According to r2SCAN+U+rVV10, BaCrSn2Cl8 in P-1 has an energy separation to the next valence band of the same spin of 0.58 eV.
At the DFT (r2SCAN) level, K2Ru(OH)6 in P-1 shows an energy separation to the next valence band of the same spin of 0.67 eV.
At the DFT (r2SCAN) level, LiCe3SiS7 in P63 shows an energy separation to the next valence band of the same spin of 0.00 eV and a depth of the opposite-spin valence-band top below the VBM of 1.25 eV.
According to r2SCAN+rVV10, CsNaNpCl6 in P-31c has an energy separation to the next valence band of the same spin of 0.00 eV and a depth of the opposite-spin valence-band top below the VBM of 1.20 eV.
According to r2SCAN+U, Ca2BiCrO6 in P21/m has an energy separation to the next valence band of the same spin of 0.01 eV.
According to DFT (r2SCAN), Tl2Cu(SO4)2·6H2O in P21/c has an energy separation to the next valence band of the same spin of 0.00 eV and a depth of the opposite-spin valence-band top below the VBM of 0.62 eV.
At the DFT (r2SCAN) level, NaZnPuO5 in C2/c shows an energy separation to the next valence band of the same spin of 0.05 eV.
According to r2SCAN+U+rVV10, ordered Rb1.5Li0.5CoBr4 in P-3m1 has an energy separation to the next valence band of the same spin of 0.00 eV.
According to r2SCAN+U, Ni6O7 in P-1 has an energy separation to the next valence band of the same spin of 0.14 eV.
At the r2SCAN+rVV10 level, Cs2VTe2Se in C2/m shows an energy separation to the next valence band of the same spin of 0.00 eV.
According to DFT (r2SCAN), AgPb2PuO6 in R3 has an energy separation to the next valence band of the same spin of 0.02 eV.
According to r2SCAN+U, MoO(PO4) in Pnma has an energy separation to the next valence band of the same spin of 0.00 eV.
At the r2SCAN+U level, TiV7O12 in P1 shows an energy separation to the next valence band of the same spin of 0.39 eV.
At the DFT (r2SCAN) level, Ra2NpAmO6 in Fm-3m shows an energy separation to the next valence band of the same spin of 0.22 eV.
At the r2SCAN+U level, CuCoGaO4 in Imma shows an energy separation to the next valence band of the same spin of 0.33 eV.
At the r2SCAN+rVV10 level, C10H24CuN4O14 in P-1 shows an energy separation to the next valence band of the same spin of 1.02 eV and a depth of the opposite-spin valence-band top below the VBM of 0.45 eV.
According to DFT (r2SCAN), K3In3OsO8 in R-3m has an energy separation to the next valence band of the same spin of 0.48 eV.
At the r2SCAN+U+rVV10 level, Rb2CdVCl6 in Fm-3m shows an energy separation to the next valence band of the same spin of 0.02 eV.
At the r2SCAN+U level, MnCmO4 in I41/amd shows an energy separation to the next valence band of the same spin of 0.00 eV.
At the DFT (r2SCAN) level, triclinic Cu4O(AsO4)2 shows an energy separation to the next valence band of the same spin of 0.00 eV.
According to DFT (r2SCAN), La3Mg2RuO9 in P21/c has an energy separation to the next valence band of the same spin of 0.00 eV.
At the r2SCAN+rVV10 level, Tl3LaPu2Se6 in C2/m shows an energy separation to the next valence band of the same spin of 0.00 eV.
At the r2SCAN+U level, γ-NaFeO2 shows an energy separation to the next valence band of the same spin of 0.00 eV.
According to r2SCAN+U, Na2Ni2FeO6 in C2/m has an energy separation to the next valence band of the same spin of 0.28 eV.
According to DFT (r2SCAN), LiAg5F8 in C2 has an energy separation to the next valence band of the same spin of 0.04 eV.
At the r2SCAN+U+rVV10 level, RbLaCo2Cl8 in R-3 shows an energy separation to the next valence band of the same spin of 0.08 eV.
According to r2SCAN+U+rVV10, Rb3W2Cl9 in P63/mmc has an energy separation to the next valence band of the same spin of 0.00 eV.
According to r2SCAN+U, NaBaFe2F9 in P21/c has an energy separation to the next valence band of the same spin of 0.01 eV.
According to DFT (r2SCAN), ordered GdAgSe0.5S1.5 in Cm has an energy separation to the next valence band of the same spin of 0.44 eV.
According to r2SCAN+rVV10, C34H28Cl4Cu2N2O8 in P-1 has an energy separation to the next valence band of the same spin of 0.46 eV.
According to r2SCAN+U+rVV10, Cs2ZnMnCl6 in Fm-3m has an energy separation to the next valence band of the same spin of 0.49 eV.
According to DFT (r2SCAN), RbKPuF6 in P-31c has an energy separation to the next valence band of the same spin of 0.00 eV and a depth of the opposite-spin valence-band top below the VBM of 2.77 eV.